When Pd6YZn5 in #65 is calculated with PBEsol, the calculated band gap is 0.00 eV.

When CoCu in R-3m is calculated with r²SCAN, the formation energy is 0.06 eV/atom.

We ran r²SCAN on a neutral S-on-Te antisite (site 3 of 3) in Pb6STe5 in P-1 (24-atom cell, from the pure elements) and found that its formation energy is -0.15 eV.

We ran HSE06 on the point defect S(N) in AsGa4NP2 in #6 (on 1 of 4 sublattice sites) (remark: doubtful: it includes the strain energy of another functional's geometry) and found that its substitution energy is -1.24 eV.

We ran optB88-vdW on a neutral vanadium-on-ruthenium antisite in Ir3Ru3V2 in #187 (24-atom supercell, referenced to the pure elements) (remark: doubtful: it includes the strain energy of another functional's geometry) and found that its formation energy is -0.59 eV.

When the point defect Co(Fe) (site 1 of 2) in Fe2Yb in #194 (12.5% Co-doped) is calculated with r²SCAN (remark: 4f moments left out), the density of states within about 0.4 eV of the Fermi level is 0.915 states/eV per atom, the spin polarisation near the Fermi level is -62.51 %, the net spin moment of the cell is 16.87 μB and the largest spin moment on one atom is 2.444 μB.

When MgMnP(100) surface in #129 (5.6 Å slab) is calculated with HSE06, the density of states within about 0.2 eV of the Fermi level is 0.128 states/eV per atom, the spin polarisation near the Fermi level is 64.59 % and the largest spin moment on one atom is 4.041 μB.

When ordered MgS0.25Te0.75 in #8 is calculated with PET-OMat-S (machine-learned potential), the volume is 31.4 Å³/atom.